Task: estimate the DFT-r2SCAN result for the (21-30) surface of SnSi (P63mc).
Answer: γ$_{surf}$ 0.95 J/m²

Q: What does r²SCAN+rVV10 give for a Si$_{2}$O$_{3}$Se(011) slab (Ima2, #46) (remark: may be polar)?
A: The γ$_{surf}$ is 1.88 J/m².

Q: What does DFT-r2SCAN give for a (11$\bar{2}$0) slab of sodium iodate (NaIO$_{3}$) (R3c, #161)?
A: The γ$_{surf}$ is 0.33 J/m².

Q: What does r²SCAN+rVV10 give for a Na$_{4}$CaBi$_{2}$(11$\bar{1}$) slab (P2$_{1}$/m, #11)?
A: The γ$_{surf}$ is 0.41 J/m².

Q: What does DFT-r2SCAN give for the (112) surface of SnGe3O8 (Immm)?
A: The γ$_{surf}$ is 1.27 J/m².

Q: What does r²SCAN+rVV10 give for a KAcS$_{2}$(001) slab (P4/mmm, #123) (another cut) (remark: may be polar)?
A: The γ$_{surf}$ is 1.23 J/m².

Q: What does r²SCAN+rVV10 give for an InAl$_{2}$BiSb$_{2}$(01$\bar{1}$4) slab (P3m1, #156)?
A: The γ$_{surf}$ is 0.62 J/m².

Task: estimate the DFT-r2SCAN result for the (010) surface of BePO2N (Cc).
Answer: γ$_{surf}$ 0.86 J/m²

Q: What does DFT-r2SCAN give for a TlPbZrTaO$_{6}$(120) slab (Pmn2$_{1}$, #31)?
A: The γ$_{surf}$ is 0.87 J/m².

Q: What does DFT-r2SCAN give for a Li$_{2}$Ti$_{4}$O$_{9}$(10$\bar{1}$3) slab (P3c1, #158)?
A: The γ$_{surf}$ is 1.10 J/m².

Q: What does DFT-r2SCAN give for the (001) surface of Ru4AlSi3 (P4/mmm)?
A: The γ$_{surf}$ is 2.17 J/m².

Task: estimate the DFT-r2SCAN result for a ZrNb$_{3}$In$_{2}$C$_{2}$(01$\bar{1}$1) slab (P3m1, #156).
Answer: γ$_{surf}$ 1.94 J/m²

Task: estimate the DFT-r2SCAN result for a Pd$_{19}$Pt$_{2}$Au$_{6}$O$_{30}$(100) slab (C2/m, #12).
Answer: γ$_{surf}$ 0.12 J/m²

Q: What does DFT-r2SCAN give for a Fe$_{2}$Zn(110) slab (Immm, #71)?
A: The γ$_{surf}$ is 1.83 J/m².

Q: What does DFT-r2SCAN give for a Cu$_{3}$TeS$_{2}$(101) slab (Imm2, #44)?
A: The γ$_{surf}$ is 0.42 J/m².

Task: estimate the DFT-r2SCAN result for the (221) surface of Ta2NbB2 (Cmmm).
Answer: γ$_{surf}$ 3.18 J/m²

Task: estimate the DFT-r2SCAN result for an orthorhombic zinc germanium nitride(120) slab.
Answer: γ$_{surf}$ 1.85 J/m²

Q: What does DFT-r2SCAN give for the (010) surface of LaPt (Cmcm) (another cut)?
A: The γ$_{surf}$ is 0.87 J/m².

Q: What does DFT-r2SCAN give for the (110) surface of CdP2 (I4122)?
A: The γ$_{surf}$ is 0.82 J/m².

Task: estimate the DFT-r2SCAN result for a (100) slab of Cs$_{2}$Hf$_{3}$O$_{6}$(O$_{2}$) (C2/m, #12).
Answer: γ$_{surf}$ 0.14 J/m²

Task: estimate the DFT-r2SCAN result for a PbLaGaTiO$_{6}$(01$\bar{1}$5) slab (R3, #146).
Answer: γ$_{surf}$ 1.11 J/m²

Task: estimate the r²SCAN+rVV10 result for a Ba$_{4}$PtSb$_{2}$(100) slab (I$\bar{4}$2d, #122) (remark: may be polar).
Answer: γ$_{surf}$ 0.74 J/m²

Task: estimate the DFT-r2SCAN result for the (11-26) surface of V2Mo3 (R-3m).
Answer: γ$_{surf}$ 3.34 J/m²

Task: estimate the DFT-r2SCAN result for a Pb$_{6}$TiO$_{8}$(100) slab (P2$_{1}$/c, #14).
Answer: γ$_{surf}$ 0.04 J/m²